First-principles data

## BaNb₂Bi₂O₁₁ (R3̄m)
DFT (PBEsol) results
remark: doubtful: it includes the strain energy of another functional's geometry
heat of formation: -1.77 eV atom⁻¹

## Ga₂AlP₂Sb (P3m1)
DFT (PBEsol) results
heat of formation: -0.28 eV atom⁻¹

## TiTaW2Co12 (Amm2)
PET-OMat-S (machine-learned potential) results
heat of formation: -0.17 eV atom⁻¹

## KPtS₆I (P3̄1m)
PET-OMat-S (machine-learned potential) results
heat of formation: 0.12 eV atom⁻¹

## IrAgCu2 (P2/m)
DFT (r2SCAN) results
remark: doubtful: it includes the strain energy of another functional's geometry
heat of formation: 0.24 eV atom⁻¹

## Sn4SSe3 (Pmm2)
DFT-LDA results
remark: doubtful: it includes the strain energy of another functional's geometry
heat of formation: -0.43 eV atom⁻¹

## NbZr2Te6 (C2/m)
SCAN results
remark: doubtful: it includes the strain energy of another functional's geometry
heat of formation: -0.75 eV atom⁻¹

## MnZnTi2O6 (R3)
DFT (PBEsol) results
remark: doubtful: it includes the strain energy of another functional's geometry
heat of formation: -2.41 eV atom⁻¹